{"formula": "Q³ α-cristobalite SiO2(101) surface (4.9 SiOH nm⁻²)", "case": "band of the torsion of OH bonded to Si (mixed with the bend of OH bonded to In; one mode per cell) at the reacting site before the step In-O-H* + HfCl4 → In-O-HfCl3* + HCl (earlier: InMe3 binds at O-H and loses Me as CH4, then H2O replaces the grafted group's Me with OH, releasing CH4 (twice)), 1.6 nm² supercell", "xc": "r2SCAN+rVV10", "remark": "not checked against measurements; less sure, as it couples to atoms that were held", "infrared intensity (per cell, field normal to the surface) [km/mol]": 11}
{"formula": "short-circuited metal-insulator-metal stack (metal: Pt(111), insulator: wurtzite Al0.67Sc0.33N(0001))", "case": "8 cation planes thick, ordered alloy with zigzag chains of the rarer cation, fcc Pt strained to fit the film, abrupt single-domain model, with 1 N removed and 1 O added for each outermost cation at its top interface", "xc": "r2SCAN+rVV10", "remark": "not checked against measurements; a band edge is near the Fermi level in r2SCAN+rVV10, so carriers may spill into the film; such voltages were far off in lab checks, mostly with the wrong sign", "built-in voltage (top electron barrier minus bottom, at zero displacement field) [V]": -1.11}
{"formula": "fluorinated bixbyite Y2O3(111), with 3.1 F per nm²", "case": "reaction Y(HCOO)2* + F* + HCOOH(g) → Y(HCOO)3* + HF(g) at a top Y atom (originally bonded to 3 O and 3 F), 1.94 nm² cell", "xc": "HSE06-D3(BJ)//r2SCAN+rVV10", "remark": "not checked against measurements; a state may be metastable", "reaction energy of the ligand's uptake [eV]": 0.08}
{"formula": "Mo3Al", "sg": "Pm-3n, cubic", "case": "Zr_Mo, chemical potentials bounded by the elemental phases or spontaneous vacancy formation, competing compounds not considered", "xc": "PBEsol on r2SCAN geometries", "remark": "not checked against measurements", "solution energy (Mo-rich, Zr from bulk Zr) [eV]": 0.22, "solution energy (Al-rich, Zr from bulk Zr) [eV]": -0.09}